First-principles data

amorphous In-Ga-O with In:Ga = 1:1, In atom (bonded to 5 O at 2.11 to 2.22 Å), melt-quench model no. 6, without defects | LAK on r2SCAN geometries (remark: such values missed their lab check, which had only other elements; a learned potential made the glass; the sign means little, as η is near 1) | ¹¹⁵In quadrupolar coupling constant C_Q: -194 MHz
alpha-quartz silica (space group No. 154), Sn_Si–S_O complex, total spin moment of 0 μB in the +2 charge state and 1 μB in the +1 charge state, with a metastable structure in the +1 charge state | DFT (r2SCAN) (remark: it has rearranged away from the named sites; one charge is never the lowest (negative U); one vibration describes it poorly; such values missed their lab check) | Huang–Rhys factor in charge state +2, starting from the geometry of charge state +1: 56 | effective phonon frequency ħΩ for charge state +2 in the +2/+1 configuration coordinate diagram: 20 meV | Huang–Rhys factor in charge state +1, starting from the geometry of charge state +2: 98 | effective phonon frequency ħΩ for charge state +1 in the +2/+1 configuration coordinate diagram: 15 meV | luminescence band width at 0 K for capture of an electron by the defect with charge +2: 0.56 eV